DFT results

Q: What does PET-OMAD-S (machine-learned potential) give for In3GaN4 (Pmn21)?
A: The energy of formation is -0.15 eV/atom.

Task: estimate the TPSS result for Pt3TeS3Se2 (Cm) (remark: doubtful: it includes the strain energy of another functional's geometry).
Answer: energy of formation -0.27 eV/atom

Q: What does HSE give for Rh2NbHf3 (P4/mmm)?
A: The energy of formation is -0.68 eV/atom.

Task: estimate the TPSS result for NiPt2Ta (I4/mmm).
Answer: energy of formation -0.65 eV/atom